compound & symmetry & functional & result \\
\hline
CsNaPH & P3m1 & r²SCAN & orientationally averaged effective hole mass (harmonic average) 1.541 m0 \\
PtN$_{2}$O$_{2}$ & R-3m & rev-vdW-DF2 & orientationally averaged effective hole mass (harmonic average) 3.687 m0; polycrystalline shear modulus in the Voigt-Reuss-Hill approximation 20.98 GPa; Hill Young's modulus E$_{H}$ 54.02 GPa; elastic stiffness coefficient c$_{11}$ 194.8 GPa; elastic stiffness coefficient c$_{12}$ 51.42 GPa \\
BaSrCa2Zn2Te6 & Amm2 & HSE & orientationally averaged effective hole mass (harmonic average) 0.390 m0; maximum zone-centre phonon frequency ω$_{max}$ of the modelled cell 199.2 cm^-1; E$_{mix}$ (ref. BaCaZnTe$_{3}$ and SrCaZnTe$_{3}$, both Cmcm) 2.221 meV per atom \\
Sn$_{2}$ZrSSe$_{5}$ & P3m1 & r2SCAN+rVV10 & orientationally averaged effective hole mass (harmonic average) 0.829 m0 \\